We ran a mean-field microkinetic model on RPBE//rev-vdW-DF2 (worse than guessing on published processes) on thermal ALD of Rh on Rh(111) using RhCl3 and Al(CH3)3 (doses: 10 Pa for 2 s then 100 Pa for 10 s, with 5 s purges) (remark: this model missed its lab check; no growth of Rh, with solid C favoured; that may be false, as this functional puts deposition too far uphill) and found that its net Rh growth per cycle (100 °C) is 0.0098 atoms/nm².
We ran a mean-field microkinetic model on rev-vdW-DF2 (worse than guessing on published processes) on thermal ALD of RhSi on Si-terminated MnP-type RhSi(011) (axes b < a < c) from [RhCl(CO)2]2, then SiH2I2 (doses: 10 Pa for 2 s then 100 Pa for 10 s, with 5 s purges) (remark: this model missed its lab check; growth from the precursor alone may be false; the model has no sink for the precursor's carbon, so any that stays limits growth; some by-products' volatility is assumed; saturation is unsure, as dense layers rebuild the surface; no growth of RhSi; that may be false, as this functional puts deposition too far uphill; not yet steady) and found that its net Rh growth per cycle (100 °C) is 0.014 atoms/nm².